Simulation summary

Cu$_2$GeS$_2$Se (No. 44), -1% equibiaxial strain in (001) by PBEsol → electronic DOS in a window of about ±0.2 eV centered on the Fermi energy 0.058 states/eV per atom, E$_{strained}$ − E$_{unstrained}$ 1.132 meV atom⁻¹, ⟨σ$_∥$⟩ (tension positive) -0.969 GPa
TiC (P-6m2) by HSE06 → electronic DOS in a window of about ±0.2 eV centered on the Fermi energy 0.105 states/eV per atom
Mo$_2$Ta$_2$CN (No. 44) by PBEsol → electronic DOS in a window of about ±0.2 eV centered on the Fermi energy 0.457 states/eV per atom, Hill shear modulus 160.2 GPa, Young's modulus (Voigt–Reuss–Hill average) 404.7 GPa, free-carrier plasma energy averaged over all directions 4.241 eV, product of resistivity and electron mean free path, averaged over directions 12.13 10⁻¹⁶ Ω m², ν$_H$ 0.264
AgPt (No. 166), lattice parameters set to PtPd values by r²SCAN → electronic DOS in a window of about ±0.2 eV centered on the Fermi energy 0.350 states/eV per atom, mean Fermi velocity ⟨v$_F$⟩ 9.294 10⁵ m/s
IrLaCa$_2$Sr (No. 123) by PBEsol → electronic DOS in a window of about ±0.2 eV centered on the Fermi energy 0.734 states/eV per atom, Hill shear modulus 19.46 GPa, Young's modulus (Voigt–Reuss–Hill average) 49.67 GPa, elastic modulus C$_{11}$ 62.48 GPa, elastic modulus C$_{12}$ 15.18 GPa, elastic modulus C$_{13}$ 20.40 GPa
NiCo$_2$Ge$_3$ (No. 12) by rVV10 → electronic DOS in a window of about ±0.2 eV centered on the Fermi energy 0.601 states/eV per atom
MgBa (No. 221) by LDA → electronic DOS in a window of about ±0.2 eV centered on the Fermi energy 0.844 states/eV per atom, mean Fermi velocity ⟨v$_F$⟩ 4.972 10⁵ m/s
SnHfSe$_2$Te$_2$ (No. 164) by rVV10 → electronic DOS in a window of about ±0.2 eV centered on the Fermi energy 0.187 states/eV per atom, Hill shear modulus 16.35 GPa, Young's modulus (Voigt–Reuss–Hill average) 41.87 GPa, elastic modulus C$_{11}$ 78.04 GPa, elastic modulus C$_{12}$ 23.20 GPa, elastic modulus C$_{13}$ 16.82 GPa